crystal; space group; method; calculated band gap [eV]
Fr3Mg2H7; I4/mmm; DFT-HSE06; 3.6